| Compound | Space group | System | Theory | Remark | Result | expt. |
|---|---|---|---|---|---|---|
| PdF2 | Pa-3 | (001) surface, 7.9 Å film | DFT (PBEsol) | doubtful: the cells may differ in a second way, such as a distortion that only some of them made, so their differences needn't come from the stated change | surface energy -0.12 J m⁻² | - |
| Ru2 Si2 Y1 (100) surface | I4/mmm | 8.3 Å film | DFT (PBEsol) | - | mean distance to the closest neighbouring atom 2.486 angstrom; slab thickness d between the centres of the outermost atoms 6.226 angstrom; shortest interatomic distance 2.327 angstrom | - |
| Ge2 N4 Si1 | Pm | Sb_Ge defect (site 2 of 4), 1 in 8 | PET-OMat-S (machine-learned potential) | - | energy of substitution 3.40 eV | - |
| In2GaAs3 | Cc | (010) surface, 19.0 Å film | r2SCAN meta-GGA | - | theoretical minimum direct band gap 0.842 eV | - |
| Ba1 Ni2 P2 (100) surface | I4/mmm | 4.0 Å film | DFT (PBE) | - | vacuum work function 4.50 eV | - |
| C3 Ta3 Ti1 | R3m | Nb_Ta defect (site 1 of 3), 1 in 12 | DFT (PBEsol) | doubtful: it includes the strain energy of another functional's geometry | energy of substitution 0.01 eV | - |
| cubic PbZrO3 | Pm-3m | - | r2SCAN meta-GGA | - | lattice parameter a 4.161 angstrom; mass per unit volume 7.982 g/cm^3; mean distance to the closest neighbouring atom 2.253 angstrom; average bond length from Zr to its 6 closest atoms 2.081 angstrom | a = 4.16 Å (cubic perovskite, paraelectric, 523 K), density = 7.9826 g/cm³ (cubic perovskite, 520 K, X-ray density from lattice constant) |
| N5 Ti2 Zr3 | Immm | - | PET-OMat-S (machine-learned potential) | - | Hill shear modulus 135.9 GPa; Young's modulus E in the Hill approximation 343.9 GPa; max. Γ phonon freq. (computed cell) 528.9 cm⁻¹; Hill-averaged Poisson ratio 0.266; longitudinal sound speed in the polycrystalline material 8.078 km/s; transverse sound velocity v_t of the polycrystalline aggregate 4.563 km/s | - |
| Mg2 O3 Zn1 | P3̄m1 | Hᵢ[0] defect, under +3% of biaxial strain in the (0001) plane ({111} on the underlying cubic axes), 24-atom cell, from the pure elements | DFT (PBE) | doubtful: it includes the strain energy of another functional's geometry | formation energy 2.87 eV | - |
| zinc-blende InP | F-43m | (110) surface, 12.5 Å film | HSE06@PBE | - | electron affinity 3.81 eV | electron affinity = 4.38 eV (single crystal, (110) face, photoelectric threshold minus gap) |
| In1 Sb1 Te3 | R3m | - | PBE+D4 | doubtful: it includes the strain energy of another functional's geometry | formation energy from the elements -0.19 eV atom⁻¹ | - |
| Ag (001) surface | Fm3̄m | 10.1 Å film | r2SCAN meta-GGA | - | vacuum work function 4.14 eV | work function = 4.64 eV (fcc, single crystal, (001) face) |